When Ta substituting for Bi (next to 3 Bi) in Bi3Te2S (P-3m1) (1 in 18) is calculated with MS0 (remark: doubtful), the total spin moment per cell is 0.444 Bohr magnetons and the highest spin magnetic moment among all atomic sites is 0.167 Bohr magnetons. When a Mg-for-Ag substitution in rubidium silver iron fluoride Rb₂AgFeF₆ (Fm3̄m, #225) (1 in 4) is calculated with r2SCAN meta-GGA (remark: not the ground state; doubtful), the total spin moment per cell is 19 Bohr magnetons. When aluminium niobate (P2₁2₁2, #18) is calculated with DFT (PBEsol), the formation energy is -2.87 eV per atom. When S substituting for P (next to 1 Al and 3 Ga) in Ga2Al3N3P2 (R3m) (1 in 8) is calculated with r2SCAN meta-GGA, the lattice constant a is 3.397 Å, the lattice constant c is 42.60 Å, the mean distance between the dopant and its 4 nearest neighbours is 2.322 Å and the per-atom volume change ΔV/V_0 is -0.145 %. We ran HISS on the Al₃PAs₂ (1 0 0) surface (C2, #5) (5.9 Å film) and found that its calculated VBM–CBM gap is 1.12 eV. We ran PET-OMat-S (machine-learned potential) on the intermetallic Mn₂Fe₃Al₄ (101̄0) surface (P3̄m1, #164) (10.6 Å film) and found that its surface formation energy is 2.04 J/m². When an I-for-Te substitution in copper nickel telluride Cu₃NiTe₄ (P4̄3m, #215) (1 in 16) is calculated with r2SCAN meta-GGA, the density of states within about 0.4 eV of the Fermi energy is 0.673 states/eV per atom. We ran LAK on the potassium lithium oxide K₇LiO₄ (P4̄3m, #215) (remark: doubtful: it includes the strain energy of another functional's geometry) and found that its Li₂O–K₂O mixing energy (Fm3̄m endmembers as reference) is 121.8 meV/atom.